Calculated properties

r²SCAN gives ordered Mg0.25Hg0.75S0.25Te0.75 [Cm, #8] an a-axis lattice constant of 7.782 angstrom, a unit-cell edge length b of 4.502 angstrom, a unit cell dimension c of 14.96 angstrom, a mass density of 6.697 g/cm^3, a mean nearest-neighbor separation of 2.730 angstrom and a mean nearest-neighbour (NN) distance of sulfur for a coordination number of 4 of 2.629 angstrom. r²SCAN predicts that substitutional Zn on the Ti site (Zn(Ti)) in P-Ti3AlC (sublattice concentration 1/24) has an a-axis lattice constant of 4.163 angstrom, an average distance from the impurity site to the 2 nearest atoms of 2.019 angstrom and a volume change per atom of -0.299 %. r²SCAN predicts that CdRhF6 [R-3, #148] has an a-axis lattice constant of 5.125 angstrom and a unit cell dimension c of 14.44 angstrom. r²SCAN gives substitutional Pd on the Ni site (Pd(Ni)) (site 1 of 5) in VNi14Ga [P4/mmm, #123] (sublattice concentration 1/28) (remark: doubtful) an a-axis lattice constant of 4.982 angstrom, a unit cell dimension c of 7.032 angstrom, an average distance from the impurity site to the 12 nearest atoms of 2.526 angstrom and a volume change per atom of 1.411 %.